Computed values

Formula; Symmetry; System; Theory; Result
As₂GaGeRh₄(01-1) surface; P1, No. 1; -; r²SCAN+rVV10; surface energy 1.08 J/m²
ordered BaGe₁.₅Si₀.₅; R32, No. 155; -; r²SCAN+rVV10; calculated band gap 0.27 eV
calcite CCaO₃; -; -; HSE06; calculated least direct gap 7.32 eV
B₆BeMg; Imma, No. 74; -; r²SCAN+rVV10; magnetic moment 0.00 μB per atom
B₂O₆V₃; Pnnm, No. 58; ion: Cu, by: interstitial, directions: 1; HSE06 (on a learned potential's structures, which DFT didn't relax again where its forces were small, with any size correction from that potential's own relaxations, and in HSE06's lattice); migration barrier for interstitial Cu along the easiest path, by HSE06 1.87 eV
GaRu₃Sc₄; Im-3m, No. 229; -; r2SCAN; calculated band gap 0.00 eV
HIn₁₂Rh₄; Cmmm, No. 65; spin polarization neglected; r²SCAN+rVV10; formation energy -0.29 eV per atom
Cd₃Se₂Te₂Zn(110) surface; Pmn2₁, No. 31; -; r²SCAN+rVV10; surface energy 0.38 J/m²